Calculated properties

DFT-PBE predicts that a (100) slab of PdAg3 (ca. 10 Å thick, outermost palladium exchanged for nickel) (remark: doubtful) has a DOS within ~0.2 eV of E_F of 0.460 states/eV per atom.
rVV10 gives ScGe2SbS5 (P3m1) (remark: doubtful) a CBM effective mass of 0.74 m₀.
revPBE+D3(BJ) gives a two-dimensional structure of 2H-SnS2 (P-3m1) (4L) a CBM effective mass of 0.40 m₀.
DFT-r2SCAN gives the (001) facet of MnP-type NiSi (Pnma) (8.3 Å thick film) a surface formation energy of 2.06 J m⁻².
DFT-PBE gives the (010) facet of Au2O3 (Fdd2) (12.8 Å thick film) a valence band maximum below the vacuum level of 6.50 eV.
PBE+D3 predicts that SiO2 (P6222) has a calculated VBM–CBM gap of 6.22 eV. Experimentally, SiO2 (phase not stated) has a band gap of 9.1 eV (298 K).
PET-MAD-S 1.6 (machine-learned potential) gives the (11-20) facet of lonsdaleite Ge (12.0 Å layer with hydrogen surface passivation) an E_surf with the bulk solid and H2 molecules as reference states of 0.435 J m⁻².
DFT-PBE predicts that the (11-20) surface of HgSnNP (P3m1) (5.9 Å film) has a calculated VBM–CBM gap of 0.00 eV.